DFT results

Crystal & Space group & Case & Method & Remark & Result \\
\hline
trigonal La6MnSn2S14 & No. 143 & - & r2SCAN meta-GGA & without LO-TO splitting & highest phonon wavenumber at q = 0 (without LO–TO splitting) 394 1/cm \\
monoclinic YMnTeO6 & No. 15 & 600 K & r²SCAN+U & - & wavenumber below which modes carry 50% of the heat in a polycrystal with 100 nm grains 85 1/cm; wavenumber below which modes carry 90% of the heat in a polycrystal with 100 nm grains 248 1/cm \\
monoclinic CuHfF6 & No. 12 & - & r2SCAN meta-GGA & has imaginary modes; without LO-TO splitting & highest phonon wavenumber at q = 0 (without LO–TO splitting) 673 1/cm \\
monoclinic TiSn(PO4)2 & No. 11 & - & r2SCAN meta-GGA & without LO-TO splitting & highest phonon wavenumber at q = 0 (without LO–TO splitting) 1252 1/cm \\